DFT results

r²SCAN+rVV10 gives CdGeMg2O4 [Pmm2, orthorhombic] (lattice parameters set to CdSnMg2O4 values) a median energy of optical excitations of 5.059 eV.
DFT-HSE06 predicts that ordered TiFeRhIn0.5Al0.5 [P-4m2, tetragonal] has a formation enthalpy of -0.51 eV per atom.